First-principles data

low-cristobalite SiO2(101) (single-silanol coverage: 4.9 nm⁻²), band of the O-H stretch of weakly hydrogen-bonded OH bonded to Hf and Si (one mode per cell) at the reacting site after the step O-Hf(OMe)3* + H2S → O-Hf(OMe)2(SH)* + MeOH (earlier: Hf(OMe)4 monomer binds at O-H and loses OMe as MeOH), 1.6 nm² cell by r²SCAN+rVV10 (remark: the product may have lower forms) -> mean bond length ⟨r⟩ of the stretching bonds 0.973 angstrom, axial component of the bond's Cartesian interatomic force constant 44.9 eV/Å², H···O H-bond distance 2.35 angstrom